We ran PBEsol+D3(BJ) on LiSr2O6I in R-3, #148 (remark: without LO-TO splitting) and found that its ω_max(Γ) is 733 1/cm. When KInCl3 in R3 (-0.5% biaxial strain in the (0001) plane) is calculated with PBEsol (remark: without LO-TO splitting), the ω_max(Γ) is 248 1/cm. We ran r2SCAN on In3Al2P4Sb in Imm2, #44 (remark: without LO-TO splitting) and found that its ω_max(Γ) is 410 1/cm. When KNa2MgH5 in Immm, #71 is calculated with PBEsol (remark: without LO-TO splitting), the ω_max(Γ) is 1429 1/cm. We ran PBEsol on Mn3Pt in P63/mmc (on the lattice of Mn3Pb) (remark: doubtful: the cells may be in different spin or electronic states, so their differences needn't come from the stated change; without LO-TO splitting) and found that its ω_max(Γ) is 293 1/cm. When W4S5Se3 in P3m1 (at 0.5 GPa) is calculated with GFN1-xTB (tight binding) (remark: doubtful: it relaxed to a cell whose proportions differ from the given one's by over 8%; without LO-TO splitting), the ω_max(Γ) is 446 1/cm. When ordered Rb2S0.5Se0.5 in P4/mmm, #123 is calculated with PET-MAD-S 1.6 (machine-learned potential) (remark: without LO-TO splitting), the ω_max(Γ) is 161 1/cm. When KSe in P63/mmc, #194 is calculated with HSE06 (remark: without LO-TO splitting), the ω_max(Γ) is 266 1/cm. We ran r2SCAN on Tl2HSBr in P21/m, #11 (uniaxial [100] strain of +1%) (remark: without LO-TO splitting) and found that its ω_max(Γ) is 2622 1/cm. When TiNbNi2Zn2 in P-3m1 (at 20 GPa) is calculated with PBEsol (remark: without LO-TO splitting), the ω_max(Γ) is 363 1/cm. We ran PBEsol on MgSnZn2O4 in Pmm2, #25 (remark: without LO-TO splitting) and found that its ω_max(Γ) is 524 1/cm. We ran PBEsol on LaZn2InGe in Imm2, #44 (remark: without LO-TO splitting) and found that its ω_max(Γ) is 242 1/cm. We ran EAM (force field) on Pt3Ag2Cu in P-3m1, #164 (remark: without LO-TO splitting) and found that its ω_max(Γ) is 234 1/cm. When ZrS3 in P21/m, #11 is calculated with GFN1-xTB (tight binding) (remark: doubtful: it relaxed to a cell whose proportions differ from the given one's by over 8%; without LO-TO splitting), the ω_max(Γ) is 478 1/cm. When ZrS3 (P21/m) is measured, the highest zone-centre phonon is 530 cm⁻¹ (298 K, Ag mode, Raman). When SrZn2O3 in Immm, #71 is calculated with PBEsol (remark: without LO-TO splitting), the ω_max(Γ) is 584 1/cm. When HgCd4STe4 in R3m, #160 (keeping the HgZn4STe4 lattice) is calculated with PET-MAD-S 1.6 (machine-learned potential) (remark: without LO-TO splitting), the ω_max(Γ) is 314 1/cm.